DFT results

When Ti$_2$CN [P4/mmm] is calculated with r2SCAN, the bulk modulus is 282 GPa. When Ag2ZnMnO4 [P2/m] is calculated with r2SCAN+U, the bulk modulus is 147 GPa. We ran r2SCAN+U on β-NaMnO$_2$ and found that its bulk modulus is 104 GPa. When Sr3SiO [Pnma] is calculated with r2SCAN+rVV10, the bulk modulus is 52 GPa. When LaNiSb [P6$_3$/mmc] is calculated with LDA, the bulk modulus is 98 GPa. When CaTiF$_5$ [C2/c] is calculated with r2SCAN+U+rVV10, the bulk modulus is 77 GPa. When Eu$_2$Pd$_3$AuGa$_4$ [P4mm] is calculated with r2SCAN, the bulk modulus is 91 GPa. We ran r2SCAN on HfMoN$_2$ [P4/mmm] and found that its bulk modulus is 276 GPa. When Ti$_6$C$_5$ [C2/m] is calculated with r2SCAN, the bulk modulus is 215 GPa. When Na8As2Te [Immm] is calculated with r2SCAN, the bulk modulus is 25 GPa. We ran r2SCAN+U on Mg$_8$V$_5$O$_{16}$ [P1] and found that its bulk modulus is 166 GPa. We ran r2SCAN+rVV10 on GaSiO$_3$ [P$\bar{3}$1m] and found that its bulk modulus is 162 GPa. When Ti5S8 [C2/m] is calculated with r2SCAN, the bulk modulus is 73 GPa. We ran r2SCAN on ZnHfO3 [R-3c] and found that its bulk modulus is 204 GPa. We ran r2SCAN+U on Mg2Mn3O8 [C2/m] and found that its bulk modulus is 140 GPa. We ran r2SCAN+U on Sr$_4$Cu$_2$O$_7$ [P2$_1$/c] and found that its bulk modulus is 105 GPa. When natroxalate (Na$_2$C$_2$O$_4$) is calculated with r2SCAN+rVV10, the bulk modulus is 47 GPa. When MgNi$_4$O$_5$(O$_2$)$_2$ [P2/c] is calculated with r2SCAN+U, the bulk modulus is 78 GPa. When B2 YIr [Pm$\bar{3}$m] is calculated with r2SCAN, the bulk modulus is 137 GPa. When CaMnFeGe2 [I-4m2] is calculated with r2SCAN, the bulk modulus is 76 GPa. When ScMoO$_2$ [C2/c] is calculated with r2SCAN+U+rVV10, the bulk modulus is 145 GPa. We ran r2SCAN+rVV10 on Cu2ZnGeTeS3 [P1] and found that its bulk modulus is 76 GPa. When ordered MgTe$_{0.2}$Se$_{0.8}$ [Immm] is calculated with r2SCAN, the bulk modulus is 62 GPa. We ran r2SCAN+rVV10 on ZrS$_2$Br$_2$ [C2/m] and found that its bulk modulus is 22 GPa.